Simulation summary

- nitrogen-on-oxygen substitutional defect in amorphous indium-gallium-zinc oxide (In:Ga:Zn molar ratio of 1:1:2), at an O site originally bonded to Zn at 1.97 Å, Zn at 2.07 Å, In at 2.13 Å, In at 2.29 Å: r2SCAN (remark: a learned potential made the glass; not checked against measurements, and a related check on crystals missed; one site in one model) O vacancy filling energy relative to ½N2 (q = 0 empty, q = -1 filled, EF at the CBM, negative if exothermic) 0.44 eV, O vacancy filling energy relative to ½N2 (q = +2 empty, q = -1 filled, EF at the CBM, negative if exothermic) 0.05 eV
- F on O's site in amorphous InGaZnO4, at an O site originally bonded to In at 2.06 Å, Zn at 2.16 Å, In at 2.21 Å, In at 2.24 Å: r2SCAN (remark: a learned potential made the glass; not checked against measurements; one site in one model) O vacancy filling energy relative to ½F2 (q = 0 empty, q = +1 filled, EF at the CBM, negative if exothermic) -4.57 eV, O vacancy filling energy relative to ½F2 (q = +2 empty, q = +1 filled, EF at the CBM, negative if exothermic) -5.03 eV
- N on O's site in amorphous In-Ga oxide (In:Ga = 1:1), at an O site originally bonded to Ga at 1.98 Å, Ga at 2.04 Å, In at 2.16 Å, In at 2.54 Å: HSE06 (remark: a learned potential made the glass; not checked against measurements, and a related check on crystals missed; one site in one model) O vacancy filling energy relative to ½N2 (q = 0 empty, q = -1 filled, EF at the CBM, negative if exothermic) -0.52 eV, O vacancy filling energy relative to ½N2 (q = +2 empty, q = -1 filled, EF at the CBM, negative if exothermic) -0.70 eV
- substitutional chlorine impurity (Cl_O) in an amorphous oxide of In and Zn in the atomic ratio 2:1, at an O site originally bonded to In at 2.07 Å, In at 2.15 Å, In at 2.23 Å, In at 2.52 Å: r2SCAN (remark: a learned potential made the glass; not checked against measurements; one site in one model; includes a lasting rearrangement of the glass) O vacancy filling energy relative to ½Cl2 (q = 0 empty, q = +1 filled, EF at the CBM, negative if exothermic) -2.32 eV, O vacancy filling energy relative to ½Cl2 (q = +2 empty, q = +1 filled, EF at the CBM, negative if exothermic) -2.23 eV
- fluorine-on-oxygen substitutional defect in amorphous indium-gallium-zinc oxide (In:Ga:Zn molar ratio of 1:3:2), at an O site originally bonded to Ga at 1.85 Å, In at 2.06 Å, In at 2.12 Å, Zn at 2.47 Å: r2SCAN (remark: a learned potential made the glass; not checked against measurements; one site in one model) O vacancy filling energy relative to ½F2 (q = 0 empty, q = +1 filled, EF at the CBM, negative if exothermic) -4.06 eV, O vacancy filling energy relative to ½F2 (q = +2 empty, q = +1 filled, EF at the CBM, negative if exothermic) -4.58 eV
- F on O's site in amorphous Ga-Zn oxide (Ga:Zn = 1:5), at an O site originally bonded to Zn at 1.82 Å, Zn at 2.05 Å, Zn at 2.12 Å, Zn at 2.18 Å: DD-PBE0 (remark: a learned potential made the glass; not checked against measurements; one site in one model) O vacancy filling energy relative to ½F2 (q = 0 empty, q = +1 filled, EF at the CBM, negative if exothermic) -3.47 eV, O vacancy filling energy relative to ½F2 (q = +2 empty, q = +1 filled, EF at the CBM, negative if exothermic) -4.83 eV
- chlorine-on-oxygen substitutional defect in amorphous indium-gallium-zinc oxide (In:Ga:Zn molar ratio of 4:1:1), mean over sites: HSE06 (remark: a learned potential made the glass; not checked against measurements; the sites that gave a value needn't be typical) O vacancy filling energy relative to ½Cl2 (q = +2 empty, q = +1 filled, EF at the CBM, negative if exothermic) -0.92 eV